lithium borocarbide (LiBC) (space group P6₃/mmc), (112̄0) surface plane, thickness t = 8.2 Å by DFT-PBE => surface energy γ 2.73 J m⁻²
PbSiGe₂ (space group Cm), (010) surface plane, thickness t = 10.5 Å by PET-OMAD-S (machine-learned potential) => surface energy γ 0.78 J m⁻²
Ti₄O₅ (space group I4/m), (100) surface plane, thickness t = 13.3 Å by CHGNet 0.3.0 (machine-learned potential) => surface energy γ 0.52 J m⁻²
TaRuO4 (space group Cmmm), (100) surface, 12.8 Å film by SevenNet-0 (machine-learned potential) => surface energy γ 1.23 J m⁻²
TiNiSi2 (space group Pmn21), (100) surface, 9.5 Å film by DFT-r2SCAN (remark: doubtful: it includes the strain energy of another functional's geometry) => surface energy γ 1.47 J m⁻²
dicopper antimonide (Cu₂Sb) (space group P4/nmm), (001) surface plane, thickness t = 12.3 Å by PBE+D3(BJ) (remark: doubtful: it includes the strain energy of another functional's geometry) => surface energy γ 1.00 J m⁻²
zinc-blende GaP (space group F-43m), (110) surface, 9.6 Å film by PET-OMat-S (machine-learned potential) => surface energy γ 0.75 J m⁻²; vs experimental value: surface energy 1.9 J/m² (zinc-blende, (110) face)
CdMnZnTe3 (space group Imm2), (010) surface, 8.8 Å film by DFT (LDA) (remark: doubtful: it includes the strain energy of another functional's geometry) => surface energy γ 0.44 J m⁻²
Si3Ge2C3 (space group Fmm2), (110) surface, 11.9 Å film by vdW-DF-cx (remark: doubtful: it includes the strain energy of another functional's geometry) => surface energy γ 1.88 J m⁻²
rocksalt scandium monoselenide (space group Fm3̄m), (001) surface plane, thickness t = 5.4 Å by DFT-r2SCAN (remark: doubtful: it includes the strain energy of another functional's geometry) => surface energy γ 0.28 J m⁻²
TiHfGeSi₃ (space group C2), (100) surface plane, thickness t = 8.6 Å by DFT (LDA) => surface energy γ 1.90 J m⁻²
rocksalt tantalum monocarbide (space group Fm3̄m), (001) surface plane, thickness t = 8.9 Å by MS2 (remark: doubtful: it includes the strain energy of another functional's geometry) => surface energy γ 1.80 J m⁻²; vs experimental value: TaC (phase not stated): mean surface energy 1.29 J/m² (1373 K)